Computed values

According to DFT-r2SCAN, orthorhombic Ga6Cu6Sc (space group Immm) has an average Bader volume per Sc atom of 11.7 Å^3, an average Bader volume per Cu atom of 12.8 Å^3 and an average Bader volume per Ga atom of 15.3 Å^3. According to r2SCAN+U, cubic Co4Ag3SrO12 (space group Im-3) has an average Bader volume per Ag atom of 12.6 Å^3, an average Bader volume per Sr atom of 13.7 Å^3, an average Bader volume per Co atom of 7.3 Å^3 and an average Bader volume per O atom of 10.3 Å^3. At the DFT-r2SCAN level, tetragonal Ga3Ni12Ge (space group P4/mmm) shows an average Bader volume per Ni atom of 11.0 Å^3, an average Bader volume per Ga atom of 10.9 Å^3 and an average Bader volume per Ge atom of 12.3 Å^3. At the r2SCAN+rVV10 level, orthorhombic C4H4Br4O4Pb3 (space group Pbcn) shows an average Bader volume per Pb atom of 23.5 Å^3, an average Bader volume per H atom of 5.8 Å^3, an average Bader volume per C atom of 6.8 Å^3, an average Bader volume per O atom of 15.3 Å^3 and an average Bader volume per Br atom of 34.2 Å^3. At the DFT-r2SCAN level, tetragonal RuWV (space group P4/nmm) shows an average Bader volume per V atom of 9.4 Å^3, an average Bader volume per W atom of 16.4 Å^3 and an average Bader volume per Ru atom of 17.1 Å^3. According to DFT-r2SCAN, orthorhombic Zn5Pt4Sr2 (space group Fmmm) has an average Bader volume per Sr atom of 18.8 Å^3, an average Bader volume per Pt atom of 25.2 Å^3 and an average Bader volume per Zn atom of 15.2 Å^3. At the r2SCAN+rVV10 level, orthorhombic AlMnRbTe3 (space group Cmcm) shows an average Bader volume per Rb atom of 29.6 Å^3, an average Bader volume per Mn atom of 14.4 Å^3, an average Bader volume per Al atom of 8.0 Å^3 and an average Bader volume per Te atom of 47.7 Å^3. At the DFT-r2SCAN level, cubic Sn2Ca6NH (space group Fm-3m) shows an average Bader volume per Ca atom of 15.2 Å^3, an average Bader volume per Sn atom of 56.5 Å^3, an average Bader volume per N atom of 18.4 Å^3 and an average Bader volume per H atom of 13.5 Å^3. At the DFT-r2SCAN level, tetragonal Zn7AgY2 (space group P-4m2) shows an average Bader volume per Y atom of 16.8 Å^3, an average Bader volume per Ag atom of 21.8 Å^3 and an average Bader volume per Zn atom of 17.9 Å^3. According to r2SCAN+rVV10, monoclinic PtPbI6 (space group C2/m) has an average Bader volume per Pb atom of 28.5 Å^3, an average Bader volume per Pt atom of 18.6 Å^3 and an average Bader volume per I atom of 45.5 Å^3. At the DFT-r2SCAN level, monoclinic ordered Zr0.5Ti0.5Mn2 (space group C2/m) shows an average Bader volume per Zr atom of 15.6 Å^3, an average Bader volume per Ti atom of 12.2 Å^3 and an average Bader volume per Mn atom of 16.2 Å^3. At the r2SCAN+U level, MnMoF6 (space group R-3) shows an average Bader volume per Mn atom of 9.9 Å^3, an average Bader volume per Mo atom of 10.5 Å^3 and an average Bader volume per F atom of 15.3 Å^3. At the DFT-r2SCAN level, monoclinic NiV3C (space group P21/m) shows an average Bader volume per V atom of 10.6 Å^3, an average Bader volume per Ni atom of 14.4 Å^3 and an average Bader volume per C atom of 10.5 Å^3. According to DFT-r2SCAN, trigonal SnZn8Mg3 (space group P3m1) has an average Bader volume per Mg atom of 6.7 Å^3, an average Bader volume per Zn atom of 19.2 Å^3 and an average Bader volume per Sn atom of 26.1 Å^3. At the DFT-r2SCAN level, orthorhombic AuWNb2 (space group Cmmm) shows an average Bader volume per Nb atom of 15.2 Å^3, an average Bader volume per W atom of 18.5 Å^3 and an average Bader volume per Au atom of 19.7 Å^3. At the DFT-r2SCAN level, Zr2Au3 (space group P4/nmm) shows an average Bader volume per Zr atom of 15.0 Å^3 and an average Bader volume per Au atom of 21.8 Å^3. According to DFT-r2SCAN, Ba4Nd4Zn3PtO15 (space group P63mc) has an average Bader volume per Ba atom of 23.0 Å^3, an average Bader volume per Nd atom of 16.0 Å^3, an average Bader volume per Zn atom of 10.7 Å^3, an average Bader volume per Pt atom of 11.7 Å^3 and an average Bader volume per O atom of 13.8 Å^3. At the r2SCAN+rVV10 level, monoclinic Sb3TeS6 (space group P21/m) shows an average Bader volume per Sb atom of 22.7 Å^3, an average Bader volume per Te atom of 27.3 Å^3 and an average Bader volume per S atom of 28.4 Å^3. At the DFT-r2SCAN level, tetragonal Cu2Ni5SiB2 (space group P4/mbm) shows an average Bader volume per Ni atom of 10.4 Å^3, an average Bader volume per Cu atom of 10.6 Å^3, an average Bader volume per Si atom of 11.1 Å^3 and an average Bader volume per B atom of 7.2 Å^3. At the r2SCAN+rVV10 level, monoclinic C12H7Cl3 (trichlorobiphenyl) (space group Cc) shows an average Bader volume per C atom of 10.2 Å^3, an average Bader volume per H atom of 6.3 Å^3 and an average Bader volume per Cl atom of 29.4 Å^3. At the DFT-r2SCAN level, rhombohedral PtRhBa6 (space group R-3) shows an average Bader volume per Ba atom of 46.9 Å^3, an average Bader volume per Rh atom of 52.4 Å^3 and an average Bader volume per Pt atom of 52.7 Å^3. According to r2SCAN+U, orthorhombic BaCu2Ge3O9·H2O (space group Cmcm) has an average Bader volume per Ba atom of 24.7 Å^3, an average Bader volume per Cu atom of 9.6 Å^3, an average Bader volume per Ge atom of 7.2 Å^3, an average Bader volume per O atom of 14.0 Å^3 and an average Bader volume per H atom of 2.0 Å^3. At the r2SCAN+rVV10 level, orthorhombic KPSe2S (space group Immm) shows an average Bader volume per K atom of 22.5 Å^3, an average Bader volume per P atom of 13.7 Å^3, an average Bader volume per Se atom of 37.2 Å^3 and an average Bader volume per S atom of 27.7 Å^3. At the DFT-r2SCAN level, ScNi2Sb (space group P63/mmc) shows an average Bader volume per Sc atom of 10.7 Å^3, an average Bader volume per Ni atom of 15.0 Å^3 and an average Bader volume per Sb atom of 22.1 Å^3.